Q: What does r2SCAN+rVV10 give for the reaction O-AlEt2* + O3 → O-AlEt(OOOEt)* (oxidant's insertion; following O-H* + AlEt3 → O-AlEt2* + C2H6; the grafted Al is bonded to one O and one OH of the surface) on α-cristobalite SiO₂(101) terminated by 4.9 non-geminal single silanol groups per nm² (1.63 nm² cell) (remark: an electron probably moves on adsorption; the surface has already gained unpaired spins)?
A: The ZPE correction to the adsorption energy of the unreacted adsorbed state is -0.02 eV.

Q: What does r2SCAN+rVV10 give for the etch step (*N)2(*NH)SiF + HCl(g) → (*N)(*NH)SiClF + *NH (HCl breaking the Si-N back bond (to *N)) on (0001) surface of β-Si₃N₄ with 6.0 NH₂ nm⁻² and 6.0 NH nm⁻² (1.50 nm² cell) (remark: a proton is already shared or passed in the adsorbed state)?
A: The ZPE correction to the adsorption energy before reaction is 0.16 eV.

Task: estimate the r2SCAN+rVV10 result for the reaction Si2H6(g) → SiH3* + SiH3* (dissociative adsorption) at the two atoms of one dimer (bare Si and bare Si) on 3C-SiC(001) (2×1), H-covered apart from the site (1.52 nm² cell).
Answer: ZPE correction to the adsorption energy of the unreacted adsorbed state 0.06 eV and zero-point vibrational energy (ZPVE) correction to the reaction energy of the product relative to the separated reactants 0.11 eV